## ZrScFe7 in Cm, No. 8
r2SCAN meta-GGA results
net magnetic moment: 1.65 μB per atom

## Hf2TaNiSi4 in Pmm2, No. 25
HSE06 hybrid DFT results
calculated band gap: 0.00 eV

## VFeCu4 in Cmmm, No. 65
GGA-PBEsol results
remark: doubtful
net magnetic moment: 0.00 μB per atom

## Cs2NaMnH6 in P-3m1, No. 164
HSE06 hybrid DFT results
calculated band gap: 2.52 eV